First-principles data

| crystal | symmetry | case | measured | method | remark | result |
|---|---|---|---|---|---|---|
| hexagonal CoPd | P-6m2, No. 187 | - | CoPd (phase not stated): saturation moment per atom = 1.16 μB | LDA | - | net magnetic moment μ 1.07 μB/atom |
| CaMn2PAs | P3m1 | at 4 GPa | - | PBE | - | DOS near E_F (about ±0.2 eV) 0.510 states/eV per atom; maximum local spin moment 3.076 μ_B |
| cubic F3In | Pm-3m, No. 221 | - | F3In (hexagonal, R-3c): density = 4.39 g/cm³ (298 K) | r2SCAN | - | a 4.144 Å; D_calc 4.008 g/cm3; average nearest-neighbor distance 2.072 Å; shortest bond length from In to its first coordination sphere 2.072 Å; longest In bond length in the first coordination shell 2.072 Å |
| orthorhombic AgAl4Co2Ni | Pmmm, No. 47 | -1.5% uniaxial strain along [100], other dimensions held | - | PBEsol | - | average nearest-neighbor distance 2.466 Å; shortest bond length from Al to its first coordination sphere 2.408 Å; longest Al bond length in the first coordination shell 3.045 Å |
| CuBiTe2 | R-3m | - | - | MS2 | - | DOS near E_F (about ±0.2 eV) 0.320 states/eV per atom; ⟨v_F⟩ 6.671 10⁵ m/s |
| tetragonal GeMoSi | I4mm, No. 107 | +1% biaxial strain in the (001) plane | - | PBEsol | - | strain energy per atom 3.648 meV per atom; half-trace of the in-plane stress tensor (compression negative) 4.142 GPa |
| trigonal ordered Cs0.5Li0.5I | P-3m1, No. 164 | - | - | MACE-MPA-0 (machine-learned potential) | - | elastic modulus C11 19.88 GPa; elastic modulus C12 8.42 GPa; elastic modulus C13 7.40 GPa; elastic modulus C33 32.34 GPa; elastic modulus C44 5.88 GPa |
| orthorhombic ordered Zr0.75Hf0.25O2 | Amm2, No. 38 | -1% uniaxial strain along [100] | - | PBE | - | strain energy per atom 0.803 meV per atom; axial stress under uniaxial loading (tensile positive) -2.110 GPa |
| cubic Al5Co3 | Im-3m, No. 229 | - | - | r2SCAN+rVV10 | doubtful: it includes the strain energy of another functional's geometry | E_f -0.33 eV atom⁻¹ |
| BaSrTi2O6 | Pm | -3% uniaxial strain along [100] | - | rigid-ion Morse (force field) | - | atomic volume 12.4 Å3/atom |
| trigonal AlAsIn2P2 | P-3m1, No. 164 | - | - | LDA | - | DOS near E_F (about ±0.2 eV) 0.435 states/eV per atom |
| orthorhombic GeSb2Se2Te2 | Imm2, No. 44 | - | - | PBEsol | - | atomic volume 28.5 Å3/atom |
| hexagonal CuSbSr | P6_3/mmc, No. 194 | +1% biaxial strain in the (0001) plane | - | PET-MAD-S 1.6 (machine-learned potential) | - | strain energy per atom 2.008 meV per atom; half-trace of the in-plane stress tensor (compression negative) 1.216 GPa |
| pyrochlore Mn2O7Y2 | - | +2% biaxial strain in the (110) plane | - | PBEsol | - | calculated band-gap energy 0.98 eV |
| rhombohedral O2SSeSr2 | R3m, No. 160 | - | - | PBEsol | - | a 4.249 Å; length of lattice vector c 24.47 Å; D_calc 4.144 g/cm3; average nearest-neighbor distance 2.018 Å |
| orthorhombic Ag3AuBi3Sb | Pmm2, No. 25 | - | - | rev-vdW-DF2 | - | DOS near E_F (about ±0.2 eV) 0.355 states/eV per atom |